r2SCAN+rVV10//rev-vdW-DF2 predicts that Rh5Si3 (#55) (remark: not checked against measurements) has a harmonic free energy of formation at 200 °C of -0.792 eV/atom, a harmonic free energy of formation at 300 °C of -0.794 eV/atom and a harmonic free energy of formation at 400 °C of -0.797 eV/atom.
r2SCAN+rVV10 on rescaled rev-vdW-DF2 geometries predicts that the B_Rh defect 5.2 Å below the Rh(110) surface (off-site relaxation of B) (remark: the same calculation in rev-vdW-DF2 missed its lab check on pure metals) has a substitution energy (B taken from gaseous BH3 minus 3/2 H2, Rh returned to solid Rh) of -0.08 eV.